Compound	Space group	Case	Functional	Mean lattice thermal conductivity at 300 K by the Boltzmann equation in a learned potential [W/(m K)]	Lattice thermal conductivity in its best direction at 300 K by the Boltzmann equation in a learned potential [W/(m K)]	Lattice thermal conductivity in its worst direction at 300 K by the Boltzmann equation in a learned potential [W/(m K)]	Ratio of the best direction's lattice thermal conductivity to the worst's at 300 K by the Boltzmann equation in a learned potential	Mean lattice thermal conductivity with one isotope of each element at 300 K by the Boltzmann equation in a learned potential [W/(m K)]	Mean width of the phonons, as a share of their frequency, at 300 K by the Boltzmann equation in a learned potential [%]
TaIrSn	F-43m	temperature: 300, grain: 50	Boltzmann equation in PET-MAD, on a structure that the potential relaxed and DFT didn't	15.20	15.20	15.20	1.00	15.37	0.59
Ge1 In2 N4 Zn1	I-42m	temperature: 300, grain: 20	Boltzmann equation in PET-MAD, on a structure that the potential relaxed and DFT didn't	43.09	43.97	42.65	1.03	44.56	0.78